First-principles data

With HSE, we obtain for the vacancy–vacancy complex (VSi–VO) in alpha-quartz silica a (0/-) level relative to the valence band maximum of 3.80 eV and a (0/-) level's depth below the conduction band minimum of 3.98 eV.